Computed values

| formula | functional | remark | result |
|---|---|---|---|
| single Ru adatom on Pt-substituted Cu(100) (Pt in 1/4 of the top layer) | r2SCAN+rVV10 | not checked against measurements; the adatom is metastable, as it's lower once it enters or rearranges the surface; the added element's arrangement is assumed | hopping barrier along the easiest diffusion direction 0.772 eV |
| isolated W adatom on W(110) with 0.25 ML of Pb substituted into the surface layer | r2SCAN+rVV10 | not checked against measurements; the adatom is metastable, as it's lower once it enters or rearranges the surface; it may sink or react before it hops; the added element's arrangement is assumed | hopping barrier along the easiest diffusion direction 2.269 eV; E_exch, barrier for swapping with a top-layer atom 1.671 eV |
| single Cu adatom on Sb-substituted Ru(0001) (Sb in 1/4 of the top layer) | DFT (PBEsol) | not checked against measurements; the added element's arrangement is assumed | hopping barrier along the easiest diffusion direction 0.580 eV; E_exch, barrier for swapping with a top-layer atom 1.050 eV |